First-principles data

compound  case  theory  remark  E<sub>seg</sub> at the most favorable segregation site, relative to a substitutional site in bulk Ir (negative if bound) [eV]
Ag solute at the Σ7(321)[-111] STGB of fcc Ir  areal solute density 1/0.83 nm⁻²  RPBE  the same calculation in r2SCAN missed its lab check  -0.40